Simulation summary

Crystal & System & Functional & Remark & Result \\
\hline
bare wurtzite ZnO(10-10) & ordered monolayer of the alcohol C12H26O (R-OH → RO* + H*, R = dodecyl, H* on a surface anion), Γ = 4.47 molecules nm⁻², 3/cell & rev-vdW-DF2 & not checked against measurements; protons moved, so the layer isn't quite the equation's product & monolayer formation energy per molecule from the uncoated substrate and the vapor (negative values favorable) -2.27 eV; area-normalized reaction energy with respect to the uncoated substrate and the vapor (negative values favorable) -10.2 eV/nm² \\
clean RuAl(110) & ordered monolayer of the thiol C12H23F3S (R-SH → RS* + ½ H2, R = 12,12,12-trifluorododecyl), Γ = 3.99 molecules nm⁻², 1/cell & BEEF-vdW on rev-vdW-DF2 geometries & not checked against measurements; r2SCAN+rVV10's magnetism here may be an artefact & monolayer formation energy per molecule from the uncoated substrate and the vapor (negative values favorable) -2.67 eV; substrate workfunction (WF) before SAM deposition 4.91 eV \\
pristine (110) facet of Ta & ordered monolayer of the carboxylic acid C12H24O3 (R-COOH → RCOO* + ½ H2, R = 11-hydroxyundecyl), Γ = 5.21 molecules nm⁻², 2/cell & optB88-vdW on rev-vdW-DF2 geometries & not checked against measurements; a carboxylate has bent over, and binds through its carbon too & monolayer formation energy per molecule from the uncoated substrate and the vapor (negative values favorable) -4.49 eV \\
bare Ni(111) & ordered monolayer of the phosphonic acid C11H26NO3P (R-PO(OH)2 → RPO3H* + ½ H2, R = 11-aminoundecyl), 4.81 molecules per nm², 1 per cell & r2SCAN+rVV10 on rev-vdW-DF2 geometries & not checked against measurements & monolayer formation energy per molecule from the uncoated substrate and the vapor (negative values favorable) -2.81 eV; substrate workfunction (WF) before SAM deposition 5.02 eV \\
unpassivated (110) face of rutile-structured TiO2 & ordered monolayer of the carboxylic acid C13H10O2 (R-COOH → RCOO* + H*, R = biphenyl-4-yl, H* on a surface anion), Γ = 2.61 molecules nm⁻², 1/cell & r2SCAN+rVV10 on rev-vdW-DF2 geometries & not checked against measurements; sensitive to the slab's thickness & monolayer formation energy per molecule from the uncoated substrate and the vapor (negative values favorable) -2.47 eV \\
clean TiC(100) & ordered monolayer of the carboxylic acid C7H6O2 (R-COOH → RCOO* + ½ H2, R = phenyl), Γ = 3.06 molecules nm⁻², 2/cell & r2SCAN+rVV10 on rev-vdW-DF2 geometries & not checked against measurements & monolayer formation energy per molecule from the uncoated substrate and the vapor (negative values favorable) -1.35 eV; substrate workfunction (WF) before SAM deposition 4.55 eV \\
unmodified ZrO2(-111) in the monoclinic phase & ordered monolayer of the carboxylic acid C13H10O2 (R-COOH → RCOO* + H*, R = biphenyl-4-yl, H* on a surface anion), Γ = 4.51 molecules nm⁻², 2/cell & r2SCAN+rVV10 on rev-vdW-DF2 geometries & not checked against measurements & monolayer formation energy per molecule from the uncoated substrate and the vapor (negative values favorable) -2.78 eV \\
bare WC(0001), ending in W & ordered monolayer of the carboxylic acid C7H6O2 (R-COOH → RCOO* + ½ H2, R = phenyl), Γ = 3.9 molecules nm⁻², 2/cell & rev-vdW-DF2 & not checked against measurements; a carboxylate has bent over, and binds through its carbon too; a ring has leant over, and binds through its carbons & monolayer formation energy per molecule from the uncoated substrate and the vapor (negative values favorable) -2.80 eV; area-normalized reaction energy with respect to the uncoated substrate and the vapor (negative values favorable) -10.9 eV/nm² \\
bare rutile SnO2(110) & ordered monolayer of the carboxylic acid C9H18O2 (R-COOH → RCOO* + H*, R = octyl, H* on a surface anion), 3.11 molecules per nm², 2 per cell & rev-vdW-DF2 & not checked against measurements; sensitive to the slab's thickness & monolayer formation energy per molecule from the uncoated substrate and the vapor (negative values favorable) -2.89 eV; area-normalized reaction energy with respect to the uncoated substrate and the vapor (negative values favorable) -9.0 eV/nm² \\
bare tetragonal SrTiO3(001), TiO2-ended & ordered monolayer of the alcohol C4H10O (R-OH → RO* + H*, R = butyl, H* on a surface anion), 3.3 molecules per nm², 1 per cell & BEEF-vdW on rev-vdW-DF2 geometries & not checked against measurements & monolayer formation energy per molecule from the uncoated substrate and the vapor (negative values favorable) -1.40 eV \\
uncoated beta-Ga2O3(010) & ordered monolayer of the phosphonic acid C10H6F17O3P (R-PO(OH)2 → RPO3H* + H*, R = 1H,1H,2H,2H-perfluorodecyl, H* on a surface anion), Γ = 1.46 molecules nm⁻², 1/cell & BEEF-vdW on rev-vdW-DF2 geometries & not checked against measurements; the uncoated surface has a lower, rebuilt form; protons moved, so the layer isn't quite the equation's product & monolayer formation energy per molecule from the uncoated substrate and the vapor (negative values favorable) -4.50 eV \\
bare Rh(111) & ordered monolayer of the phosphonic acid C12H11O3P (R-PO(OH)2 → RPO3H* + ½ H2, R = biphenyl-4-yl), 3.22 molecules per nm², 1 per cell & rev-vdW-DF2 & not checked against measurements & monolayer formation energy per molecule from the uncoated substrate and the vapor (negative values favorable) -2.05 eV; area-normalized reaction energy with respect to the uncoated substrate and the vapor (negative values favorable) -6.6 eV/nm²; substrate workfunction (WF) before SAM deposition 5.46 eV \\
pristine (0001) facet of Re & ordered monolayer of the carboxylic acid C13H26O2 (R-COOH → RCOO* + ½ H2, R = dodecyl), Γ = 5.08 molecules nm⁻², 1/cell & r2SCAN+rVV10 on rev-vdW-DF2 geometries & not checked against measurements & monolayer formation energy per molecule from the uncoated substrate and the vapor (negative values favorable) -2.50 eV; substrate workfunction (WF) before SAM deposition 5.17 eV \\
bare MgO(100) & ordered monolayer of the phosphonic acid C4H11O3P (R-PO(OH)2 → RPO3H* + H*, R = butyl, H* on a surface anion), 3.79 molecules per nm², 1 per cell & rev-vdW-DF2 & not checked against measurements & monolayer formation energy per molecule from the uncoated substrate and the vapor (negative values favorable) -2.43 eV; area-normalized reaction energy with respect to the uncoated substrate and the vapor (negative values favorable) -9.2 eV/nm² \\
pristine (10-10) facet of Ru & ordered monolayer of the amine C6H7N (R-NH2 → RNH2*, R = phenyl), Γ = 4.36 molecules nm⁻², 2/cell & rev-vdW-DF2 & not checked against measurements & monolayer formation energy per molecule from the uncoated substrate and the vapor (negative values favorable) -1.37 eV; area-normalized reaction energy with respect to the uncoated substrate and the vapor (negative values favorable) -6.0 eV/nm²; substrate workfunction (WF) before SAM deposition 5.05 eV \\
bare Pt(111) & ordered monolayer of the carboxylic acid C5H10O2 (R-COOH → RCOO* + ½ H2, R = butyl), 5 molecules per nm², 1 per cell & rev-vdW-DF2 & not checked against measurements & monolayer formation energy per molecule from the uncoated substrate and the vapor (negative values favorable) -0.52 eV; area-normalized reaction energy with respect to the uncoated substrate and the vapor (negative values favorable) -2.6 eV/nm²; substrate workfunction (WF) before SAM deposition 5.99 eV \\
pristine (0001) facet of Ti & ordered monolayer of the phosphonic acid C10H6F17O3P (R-PO(OH)2 → RPO3H* + ½ H2, R = 1H,1H,2H,2H-perfluorodecyl), Γ = 2.69 molecules nm⁻², 1/cell & optB88-vdW on rev-vdW-DF2 geometries & not checked against measurements; r2SCAN+rVV10's magnetism here may be an artefact; a packing that reacted further is lower, so the layer may not last; without spin, though the layer may be magnetic & monolayer formation energy per molecule from the uncoated substrate and the vapor (negative values favorable) -5.34 eV \\
pristine (110) facet of Nb & ordered monolayer of the carboxylic acid C5H10O2 (R-COOH → RCOO* + ½ H2, R = butyl), Γ = 3.72 molecules nm⁻², 2/cell & BEEF-vdW on rev-vdW-DF2 geometries & not checked against measurements; a carboxylate has bent over, and binds through its carbon too & monolayer formation energy per molecule from the uncoated substrate and the vapor (negative values favorable) -2.90 eV \\
bare NiAl(110) & ordered monolayer of the phosphonic acid C11H25O3P (R-PO(OH)2 → RPO3H* + ½ H2, R = undecyl), 4.33 molecules per nm², 1 per cell & BEEF-vdW on rev-vdW-DF2 geometries & not checked against measurements & monolayer formation energy per molecule from the uncoated substrate and the vapor (negative values favorable) -2.83 eV; substrate workfunction (WF) before SAM deposition 4.93 eV \\
bare Cu(100) & ordered monolayer of the sulfonic acid C4H10O3S (R-SO3H → RSO3* + ½ H2, R = butyl), 3.94 molecules per nm², 1 per cell & optB88-vdW on rev-vdW-DF2 geometries & not checked against measurements & monolayer formation energy per molecule from the uncoated substrate and the vapor (negative values favorable) -1.86 eV \\
unpassivated θ-TaN(0001), Ta-terminated & ordered monolayer of the carboxylic acid C7H6O2 (R-COOH → RCOO* + ½ H2, R = phenyl), Γ = 3.84 molecules nm⁻², 2/cell & rev-vdW-DF2 & not checked against measurements; the uncoated surface has a lower, rebuilt form; a carboxylate has bent over, and binds through its carbon too; a ring has leant over, and binds through its carbons & monolayer formation energy per molecule from the uncoated substrate and the vapor (negative values favorable) -3.65 eV; area-normalized reaction energy with respect to the uncoated substrate and the vapor (negative values favorable) -14.0 eV/nm² \\